DFT results

When 6H-BaTcO3 (space group P6_3/mmc) is calculated with r2SCAN+rVV10, the average volume per atom is 13.4 Å³ per atom.